Computed values

formula	symmetry	case	theory	remark	result
ordered Ta<sub>0.75</sub>Nb<sub>0.25</sub>AsS	Pm	-	r2SCAN	-	lowest q = 0 optical phonon frequency ν<sub>opt</sub> (minus sign if imaginary) 60.61 1/cm
ZrPdGe	P-6m2	-	PET-OMat-S (machine-learned potential)	-	lowest q = 0 optical phonon frequency ν<sub>opt</sub> (minus sign if imaginary) 86.38 1/cm
RbLiWO<sub>4</sub>	I-4	uniaxial [001] strain of -2.4%	LDA	-	lowest q = 0 optical phonon frequency ν<sub>opt</sub> (minus sign if imaginary) 90.02 1/cm
AgGaTe<sub>2</sub>O<sub>8</sub>	C2/m	in the unit cell of AgInTe<sub>2</sub>O<sub>8</sub>	r2SCAN	-	lowest q = 0 optical phonon frequency ν<sub>opt</sub> (minus sign if imaginary) 41.54 1/cm
BaRhO6I	P312	+6.75% shear strain between [11-20] and [0001]	r²SCAN+D3(BJ)	-	lowest q = 0 optical phonon frequency ν<sub>opt</sub> (minus sign if imaginary) 60.98 1/cm; mean high-frequency relative permittivity 4.326; zero-frequency electronic refractive index (directional average) 2.080
VZnBr<sub>4</sub>	C2/m	in the unit cell of VCdBr<sub>4</sub>	rVV10	-	lowest q = 0 optical phonon frequency ν<sub>opt</sub> (minus sign if imaginary) 63.52 1/cm
CaAgSbO<sub>4</sub>	I-4	-	MACE-MPA-0 (machine-learned potential)	doubtful: it relaxed to a cell whose proportions differ from the given one's by over 8%	lowest q = 0 optical phonon frequency ν<sub>opt</sub> (minus sign if imaginary) 44.41 1/cm
Hf<sub>4</sub>TaW<sub>3</sub>Si<sub>4</sub>	I-42m	-	MACE-MPA-0 (machine-learned potential)	-	lowest q = 0 optical phonon frequency ν<sub>opt</sub> (minus sign if imaginary) -57.76 1/cm
ordered GaP<sub>0.2</sub>As<sub>0.6</sub>Sb<sub>0.2</sub>	R3m	-	GFN1-xTB (tight binding)	-	lowest q = 0 optical phonon frequency ν<sub>opt</sub> (minus sign if imaginary) 24.57 1/cm
HfPt<sub>2</sub>Ga	P6<sub>3</sub>/mmc	in the unit cell of TiPt<sub>2</sub>Ga	PET-MAD-S 1.6 (machine-learned potential)	-	lowest q = 0 optical phonon frequency ν<sub>opt</sub> (minus sign if imaginary) 64.19 1/cm
ordered Cd<sub>0.75</sub>Zn<sub>0.25</sub>S<sub>0.25</sub>Te<sub>0.75</sub>	R3m	-	Stillinger-Weber (force field)	-	lowest q = 0 optical phonon frequency ν<sub>opt</sub> (minus sign if imaginary) 37.86 1/cm
CuAlSn	F-43m	-	r2SCAN	-	lowest q = 0 optical phonon frequency ν<sub>opt</sub> (minus sign if imaginary) 180.8 1/cm; total EPC strength λ 0.309; electronic mean free path at room temperature 16.92 nm
VRuIrGa	F-43m	under 3 GPa pressure	PBEsol	-	lowest q = 0 optical phonon frequency ν<sub>opt</sub> (minus sign if imaginary) 183.0 1/cm
Co<sub>2</sub>NiCu<sub>3</sub>Sn<sub>6</sub>	R-3	-	r2SCAN	-	lowest q = 0 optical phonon frequency ν<sub>opt</sub> (minus sign if imaginary) 82.62 1/cm
Ga<sub>2</sub>SiS	I-42d	uniaxial [100] strain of +1%	PBEsol	-	lowest q = 0 optical phonon frequency ν<sub>opt</sub> (minus sign if imaginary) 78.35 1/cm; mean high-frequency relative permittivity 12.10; zero-frequency electronic refractive index (directional average) 3.478
Sc6SiGeC2	Fm-3m	-1.6% biaxial strain in the (001) plane	PBEsol	-	lowest q = 0 optical phonon frequency ν<sub>opt</sub> (minus sign if imaginary) 81.22 1/cm
BaSnAs	P21/m	-	SevenNet-0 (machine-learned potential)	-	lowest q = 0 optical phonon frequency ν<sub>opt</sub> (minus sign if imaginary) 33.34 1/cm
IrNi<sub>2</sub>Ge<sub>4</sub>	R-3m	-	PBEsol	-	lowest q = 0 optical phonon frequency ν<sub>opt</sub> (minus sign if imaginary) 73.58 1/cm
Sr<sub>2</sub>ZnO<sub>3</sub>	Immm	-	rigid-ion Morse (force field)	-	lowest q = 0 optical phonon frequency ν<sub>opt</sub> (minus sign if imaginary) -192.9 1/cm
ZrAlSe	P4/nmm	in the unit cell of ZrGaSe	PBEsol	-	lowest q = 0 optical phonon frequency ν<sub>opt</sub> (minus sign if imaginary) 96.25 1/cm
V<sub>3</sub>Si<sub>2</sub>	P4/mbm	-	PET-MAD-S 1.6 (machine-learned potential)	-	lowest q = 0 optical phonon frequency ν<sub>opt</sub> (minus sign if imaginary) 137.0 1/cm
lithium hydrogen sulfide	Ama2	in the unit cell of LiHSe	r2SCAN	-	lowest q = 0 optical phonon frequency ν<sub>opt</sub> (minus sign if imaginary) 123.4 1/cm; mean high-frequency relative permittivity 2.755; zero-frequency electronic refractive index (directional average) 1.660
Ni<sub>3</sub>AgAu<sub>2</sub>In<sub>6</sub>	R-3	-	PBEsol	-	lowest q = 0 optical phonon frequency ν<sub>opt</sub> (minus sign if imaginary) 57.42 1/cm
Ti<sub>3</sub>MoAl<sub>2</sub>	P-3m1	-	r2SCAN	-	lowest q = 0 optical phonon frequency ν<sub>opt</sub> (minus sign if imaginary) 145.6 1/cm